Computed values

pair of bare Co(0001) and, as its reference, amorphous SiO2 with 4.1 OH/nm², initial uptake of HfCl4 after the inhibitor butanal (100 Pa; a full layer wherever it stays), precursor gas at 10 Pa by transition-state theory on rev-vdW-DF2//r²SCAN+rVV10 (no better than guessing on published processes) (remark: this method missed its lab check on sticking probabilities; first steps on ideal surfaces, not a film's selectivity; one patch of a glass that a learned potential made; the limits are for a further step that takes 1 s or no time; the slab has a lower form; this approach missed its lab check on selectivity; uptake on Co(0001) is rough) → lower limit of log_10[R_uptake(Co(0001))/R_uptake(SiO2)] at 150 °C -42.1, lower limit of log_10[R_uptake(Co(0001))/R_uptake(SiO2)] at 250 °C -37.0, lower limit of log_10[R_uptake(Co(0001))/R_uptake(SiO2)] at 350 °C -33.3, upper estimate of log10 of the uptake rate on Co(0001) relative to SiO2 at 150 °C -37.6, upper estimate of log10 of the uptake rate on Co(0001) relative to SiO2 at 250 °C -30.9, upper estimate of log10 of the uptake rate on Co(0001) relative to SiO2 at 350 °C -26.0